DFT results

crystal; symmetry; functional; states at the Fermi level per eV per atom of its element (Ba 5d); states at the Fermi level per eV per atom of its element (Cu 3d); states at the Fermi level per eV per atom of its element (As 4s); states at the Fermi level per eV per atom of its element (As 4p); states at the Fermi level per eV per atom of its element (P 3p)
hexagonal As1 Ba2 Cu2 P1; P-6m2; r²SCAN; 0.15; 0.037; 0.001; 0.14; 0.034